Calculated properties

Q: What does r²SCAN ΔSCF give for a N dopant on an O site (N_O) in monoclinic ZrO₂ (#14) (charge -1, on the O site with 4 Zr at 2.15 to 2.27 Å, atom: O with 3 Zr at 2.05 to 2.14 Å, 4.3 Å from the defect) (remark: such values missed their lab check)?
A: The O 1s binding energy shift with respect to the corresponding site in the pristine bulk is -0.33 eV, the O 1s core-level binding energy shift relative to the average over O sites in the perfect crystal is -0.55 eV, the initial-state O 1s binding-energy shift with respect to the corresponding site in the pristine crystal is -0.30 eV and the final-state relaxation contribution to the O 1s BE shift from the perfect-lattice value at the same site is -0.03 eV.

Q: What does PBEsol on rescaled r²SCAN geometries give for a suspended 0.49 nm diameter [111]-oriented nanowire of Ta (#229) (3 atoms per repeat, 300 K, current along the wire) (remark: not checked against measurements; functionals differ widely on its moments)?
A: The ballistic conductance G_b with E_F shifted by -0.2 eV is 3.85 G₀, the ballistic conductance G_b with E_F shifted by -0.1 eV is 3.27 G₀, the ballistic conductance G_b with E_F shifted by +0.1 eV is 3.81 G₀ and the ballistic conductance G_b with E_F shifted by +0.2 eV is 4.06 G₀.

Task: estimate the PBE0-D3(BJ)//ωB97X-D3(BJ) result for ion-pair production in the gas phase (e + RuI₂(CO) → CO⁺ + RuI₂⁻ + e) (remark: not checked against measurements).
Answer: thermodynamic threshold (T = 0 K) 12.90 eV

Q: What does DFT (PBEsol) give for V_Rh-mediated Zn_Rh diffusion in fcc Rh (path: the lowest for long-range travel) (remark: a rival form or path lies close; this method missed its lab check)?
A: The activation energy for migration under hydrostatic strain, volume change -1.5% is 1.871 eV, the activation energy for migration under hydrostatic strain, volume change +1.5% is 1.764 eV, the E_m at -2% biaxial (111) in-plane strain, most favourable orientation is 1.876 eV, the E_m at +2% biaxial (111) in-plane strain, most favourable orientation is 1.670 eV, the E_m under [100] uniaxial stress at -1% strain (most favourable orientation) is 1.778 eV and the E_m under [100] uniaxial stress at +1% strain (most favourable orientation) is 1.710 eV.

Q: What does LAK ΔSCF on r²SCAN geometries give for the O atom (of those within 4 Å) whose 1s level changes most at an O vacancy holding one H (charge +1) in amorphous In-Ga-O with In:Ga = 1:5 (remark: not checked against measurements; a learned potential made the glass; without the cell's charged background, about 0.2 eV higher per unit of positive charge; some sites include a lasting rearrangement of the glass)?
A: The mean shift in O 1s core-electron binding energy (ΔCEBE) across 6 sites, measured from the oxygen average in the defect-free film is 0.29 eV, the O 1s chemical shift with respect to the average O 1s binding energy in the defect-free film, lowest of 6 sites is -0.51 eV and the E_b(O 1s, highest of 6 sites) − E_b(O 1s, defect-free film mean) is 0.64 eV.

Q: What does HSE06 ΔSCF on r²SCAN+rVV10 geometries give for a surface O atom (bonded to H and Si, and to Ga of the adsorbate; 3.4 Å below the adsorbate-free surface's top heavy atom) beside intact adsorbed GaMe3 on (101)-oriented α-cristobalite SiO₂ with surface concentrations of 2.4 × 10¹⁴ OSi(CH3)3/cm² and 2.4 × 10¹⁴ OH/cm² (coverage 0.61 per nm²) (remark: its lab check passed, but had no case like this; one of several forms of this termination)?
A: The O 1s XPS binding energy referred to the vacuum level of the surface before adsorption and calibrated to a single measured peak is 538.28 eV and the O 1s core-level shift with respect to the substrate line is 1.05 eV.

Q: What does DFT (r2SCAN) give for a Ga atom (bonded to 4 O; 3.75 Å from the defect) at an O vacancy holding two H (charge 0; as two H on metals; the missing O was bonded to 2 Ga and 1 Zn; nearest metals Ga at 1.9 Å, Zn at 2.1 Å, Ga at 2.2 Å, In at 3.4 Å and Ga at 3.7 Å) in low-density a-InGaZnO₄ (ρ = 5.24 g/cm³) (remark: not checked against measurements; a learned potential made the glass; with the core hole its sign may differ)?
A: The Ga 1s binding energy shift in the initial-state approximation, relative to the Ga mean in the pristine film is -0.15 eV and the defect-induced initial-state shift in the Ga 1s binding energy of the same atom is -0.19 eV.

Task: estimate the ωB97M-V//ωB97X-D3(BJ) result for gaseous WF2Cl4 (name: tetrachlorodifluorotungsten).
Answer: Cl 3p AO contribution to the ionized MO (vertical ionization) 100 % and rms radius of the hole orbital for vertical ionization 2.3 Å

Task: estimate the DFT (r2SCAN) result for an O atom (bonded to 1 In and 2 Ga; 2.25 Å from the defect) at interstitial H (charge -1; as H on metal; nearest metals Ga at 1.7 Å, Ga at 2.2 Å, In at 2.3 Å, In at 2.9 Å and Ga at 3.1 Å) in amorphous In-Ga-O with In:Ga = 1:1 (remark: such values missed their lab check; a learned potential made the glass; usually not the lowest form at this charge; includes a lasting rearrangement of the glass).
Answer: electric quadrupole coupling constant C_Q of the O-17 nucleus 5.84 MHz and quadrupolar asymmetry 0.46

Q: What does DFT (r2SCAN) give for polar Pca2₁ ZrO₂ with cation-site fractions of 6.25% Ca and 6.25% W (stress-free, one quasi-random Zr28Ca2W2O64 cell) (remark: not checked against measurements)?
A: The direction-averaged optical permittivity is 5.07.

Task: estimate the r²SCAN molecular dynamics result for one impact of a neutral 25 eV Ar atom on rearranged form of amorphous Si3N4 with NH2 and NH (incident along the normal, on a line that passes 1.32 Å from N 3.1 Å below the top and 1.86 Å from N 2.8 Å below the top, slab at 0 K, depths below the host's highest atom, negative above it) (remark: one trajectory, not a mean; a learned potential made the glass).
Answer: ΔE_pot(t = 1.2 fs) -0.03 eV, ΔE_pot(t = 7.1 fs) -0.02 eV, ΔE_pot(t = 13 fs) 0.10 eV, ΔE_pot(t = 19 fs) 1.02 eV, ΔE_pot(t = 25.2 fs) 4.86 eV and ΔE_pot(t = 33.8 fs) 13.09 eV

Q: What does rev-vdW-DF2//r²SCAN+rVV10 give for AlMe2Cl adsorbed on a free monolayer of h-BN (coverage 0.74 per nm², intact) (remark: not checked against measurements; counts from the monomer, though the vapour can be largely dimers)?
A: The adsorption energy (negative if bound) is -0.52 eV.